First-principles data

According to r2SCAN+U, CrVO4-type titanium(III) phosphate (Cmcm) (temperature: 300 K) has a lattice thermal conductivity of 18 W m⁻¹ K⁻¹, a lattice thermal conductivity κl in the absence of isotopic disorder of 18 W m⁻¹ K⁻¹, a lattice thermal conductivity including grain-boundary scattering (100 nm grains) of 11 W m⁻¹ K⁻¹, a lattice thermal diffusivity of 7.6 mm²/s, an isochoric volumetric heat capacity of 2.36 MJ/(m³ K) and a heat-capacity-weighted anharmonic phonon linewidth as a percentage of frequency of 1.0.

At the r2SCAN+U level, Ag1 F5 Fe1 (C2/c) (temperature: 300 K) shows an a-axis lattice thermal conductivity of 2.3 W m⁻¹ K⁻¹, a phonon thermal conductivity along b of 2.5 W m⁻¹ K⁻¹ and a lattice thermal conductivity along the c axis of 2.2 W m⁻¹ K⁻¹.

At the r2SCAN level, Mg2Sn3O8 (C2/m) (at 300 K) shows an a-axis lattice thermal conductivity of 8.6 W m⁻¹ K⁻¹, a phonon thermal conductivity along b of 12 W m⁻¹ K⁻¹ and a lattice thermal conductivity along the c axis of 17 W m⁻¹ K⁻¹.

At the r2SCAN+rVV10 level, selenium monosulfide (P1) (temperature: 300 K) shows an a-axis lattice thermal conductivity of 0.60 W m⁻¹ K⁻¹, a phonon thermal conductivity along b of 0.51 W m⁻¹ K⁻¹ and a lattice thermal conductivity along the c axis of 2.3 W m⁻¹ K⁻¹.

According to r2SCAN+rVV10, Au1 Cd1 Cs1 S2 (Cmme) (temperature: 300 K) has an a-axis lattice thermal conductivity of 0.81 W m⁻¹ K⁻¹, a phonon thermal conductivity along b of 0.52 W m⁻¹ K⁻¹ and a lattice thermal conductivity along the c axis of 1.0 W m⁻¹ K⁻¹.

At the r2SCAN+rVV10 level, AuAlSe2 (P42/m) (at 300 K) shows an a-axis lattice thermal conductivity of 1.4 W m⁻¹ K⁻¹, a phonon thermal conductivity along b of 1.4 W m⁻¹ K⁻¹ and a lattice thermal conductivity along the c axis of 4.2 W m⁻¹ K⁻¹.

According to r2SCAN+rVV10, As1 Cu2 K4 Sb1 (Amm2) (temperature: 300 K) has an a-axis lattice thermal conductivity of 1.2 W m⁻¹ K⁻¹, a phonon thermal conductivity along b of 1.1 W m⁻¹ K⁻¹ and a lattice thermal conductivity along the c axis of 1.0 W m⁻¹ K⁻¹.

According to r2SCAN, Sr2YTaO6 (P21/c) (at 600 K) has an a-axis lattice thermal conductivity of 1.8 W m⁻¹ K⁻¹, a phonon thermal conductivity along b of 1.8 W m⁻¹ K⁻¹ and a lattice thermal conductivity along the c axis of 1.9 W m⁻¹ K⁻¹.